First-principles data

| crystal | space group | method | result |
|---|---|---|---|
| Cs2CdZnBi2 | Ibam | r²SCAN+rVV10 | density ρ 6.58 g/cm3; atomization energy per atom 2.01 eV atom⁻¹; Fermi-level density of states 0.125 per eV per atom |
| CsSc3HfS6 | P21/m | r²SCAN | density ρ 3.92 g/cm3; formation energy with respect to competing phases 58 meV/atom; atomization energy per atom 5.36 eV atom⁻¹; Fermi-level density of states 0.27 per eV per atom |
| Sr7Sn23Sb2O32 | P1 | r²SCAN | density ρ 5.67 g/cm3; formation energy with respect to competing phases 114 meV/atom; atomization energy per atom 4.59 eV atom⁻¹ |
| TaFeSi2 | Pbam | r²SCAN | density ρ 9.40 g/cm3; formation energy with respect to competing phases 28 meV/atom; atomization energy per atom 5.92 eV atom⁻¹; Fermi-level density of states 0.47 per eV per atom |